r2SCAN+U run on monoclinic Cs₅NiO₄ (space group P2₁/c) (remark: the magnetic order is undecided) finished: highest magnetic moment on any atom = 1.85 μB, saturation magnetisation μ_0M_s = 0.07 T, energy by which FM order is favored over the best competing order = -0.2 meV per magnetic atom